Calculated properties

Calculations on a two-dimensional structure of SbVS4 [P2/m] (1 layer thick) with r2SCAN+D3(BJ) yield a mean distance to the nearest neighbour of 2.401 Å, a height between the outermost atoms of 2.837 Å, a lattice constant a of 3.475 Å and a lattice constant b of 6.269 Å.
Calculations on the (100) surface of CdHg2Zn2Te5 [C2] (20.0 Å film) with DFT-HSE06 yield a mean distance to the nearest neighbour of 2.667 Å, a distance between the film's outermost nuclei of 20.14 Å and a shortest distance between two atoms of 2.459 Å.
With r2SCAN+D3(BJ), we obtain for a two-dimensional structure of vanadium diselenide (VSe2) [P-6m2] (3-layer stack) a mean distance to the nearest neighbour of 2.488 Å, a height between the outermost atoms of 15.85 Å and a mean spacing of the layers of 6.345 Å.
Calculations on a (010)-oriented CrRh2 surface [Cmcm] (film thickness 6.8 Å) with DFT-r2SCAN yield a mean distance to the nearest neighbour of 2.583 Å, a distance between the film's outermost nuclei of 5.367 Å and a shortest distance between two atoms of 2.552 Å.
With DFT-r2SCAN, we obtain for a (100)-oriented IrBiSe surface [P2_1/c] (film thickness 12.7 Å) a mean distance to the nearest neighbour of 2.504 Å, a distance between the film's outermost nuclei of 10.77 Å and a shortest distance between two atoms of 2.323 Å.
Calculations on the (010) surface of InAl2Sb3 [Imm2] (13.3 Å film) with DFT-r2SCAN yield a mean distance to the nearest neighbour of 2.690 Å, a distance between the film's outermost nuclei of 11.88 Å and a shortest distance between two atoms of 2.647 Å.
Calculations on a (110)-oriented α-TiPt surface (film thickness 5.9 Å) with DFT-r2SCAN yield a mean distance to the nearest neighbour of 2.565 Å, a distance between the film's outermost nuclei of 4.537 Å and a shortest distance between two atoms of 2.487 Å.
With DFT-PBEsol, we obtain for a (010)-oriented MnFe2Ga surface [Immm] (film thickness 4.0 Å) a mean distance to the nearest neighbour of 2.377 Å, a distance between the film's outermost nuclei of 2.616 Å and a shortest distance between two atoms of 2.273 Å.